Simulation summary

crystal  symmetry  case  experiment  functional  remark  surface energy [J m-2]
Gd₂Ni₂O₅  P4/mmm, tetragonal  (103) surface plane  -  r2SCAN+U  perhaps lowered by a distortion  0.60
Nb₂Fe  I4/mmm, tetragonal  (112) surface plane  -  r2SCAN meta-GGA  -  2.52
Ca₂MgS₃  Pnma, orthorhombic  (201) surface plane  -  r2SCAN meta-GGA  -  0.66
Sr₂HfS₄  Pbam, orthorhombic  (101) surface plane  -  r2SCAN+rVV10  -  0.74
Co₂ZnSi  P4/mmm, tetragonal  (110) surface plane  -  r2SCAN meta-GGA  -  1.99
titania (TiO₂)  P4₂/nmc, tetragonal  (211) surface plane  TiO2 (rutile, P42/mnm): mean surface energy = 2.2 J/m² (anhydrous surface)  r2SCAN meta-GGA  -  0.96
SrCaAlAsO₆  Cm, monoclinic  (31-2) surface plane  -  r2SCAN meta-GGA  -  1.28
La₂MgMn₂P₂N₂  I4/mmm, tetragonal  (105) surface plane  -  r2SCAN meta-GGA  -  0.90
Ba₂ZrPoO₆  Fm-3m, cubic  (311) surface plane  -  r2SCAN meta-GGA  -  0.96
BeVS₃  C222₁, orthorhombic  (010) surface plane  -  r2SCAN+rVV10  -  0.18
Nb6BiSb  Fmmm  (110) surface  -  r2SCAN meta-GGA  -  1.36
Co₂Pd₁₄S₇  Fmm2, orthorhombic  (111) surface plane  -  DFT (PBEsol)  -  1.23
Mn₂Co₃  R-3m, rhombohedral  (11-20) surface plane  -  r2SCAN meta-GGA  -  2.04
LaCo₄B₄  P4₂/n, tetragonal  (130) surface plane, spin-unpolarized  -  r2SCAN meta-GGA  -  1.82
potassium auride (KAu)  Fm-3m, cubic  (110) surface plane  -  r2SCAN meta-GGA  -  0.22
TlCaCd₄O(OH)₆F₅  Pm, monoclinic  (10-1) surface plane  -  r2SCAN+rVV10  -  0.74
KSbTe₂  C2/c, monoclinic  (010) surface plane  -  r2SCAN+rVV10  -  0.24
ScTiMn₄  R3m, rhombohedral  (0001) surface plane  -  r2SCAN meta-GGA  -  1.83
YZrMn₂C₂  P-4m2, tetragonal  (101) surface plane  -  r2SCAN+rVV10  -  2.05
Al₁₁As₇Te₆  F-43m, cubic  (111) surface plane  -  r2SCAN meta-GGA  may be polar  0.84
Fe₂CoPd  Fm-3m, cubic  (100) surface plane  -  r2SCAN meta-GGA  -  2.13
Sr₂Mg₃ZnP₄  Pm, monoclinic  (201) surface plane  -  r2SCAN meta-GGA  -  0.58
Sr₃Sc₂O₆  R-3c, rhombohedral  (12-32) surface plane  -  r2SCAN meta-GGA  -  1.19
SbC₂N₂F₅  Cmcm, orthorhombic  (111) surface plane  -  r2SCAN+rVV10  -  0.12
LiSi2N3  Imm2  (132) surface  -  r2SCAN meta-GGA  -  2.50
TiNiGe  P3m1, trigonal  (01-12) surface plane, spin-unpolarized  -  r2SCAN meta-GGA  -  2.16
Hf₃TaSb₄  R3, rhombohedral  (01-12) surface plane  -  r2SCAN meta-GGA  -  1.16
Tl₂Sn₂S₃  C2/c, monoclinic  (20-1) surface plane  -  r2SCAN+rVV10  -  0.31
Tl6Se2S  R-3  (2-1-13) surface  -  r2SCAN+rVV10  -  0.27
Y₃FeNi  C2/m, monoclinic  (10-1) surface plane  -  r2SCAN meta-GGA  -  0.92
Ba₇Ir₆O₁₉  C2/m, monoclinic  (111) surface plane  -  r2SCAN meta-GGA  -  0.84
Tl₄In₂Se₅  Pna2₁, orthorhombic  (010) surface plane  -  r2SCAN+rVV10  -  0.39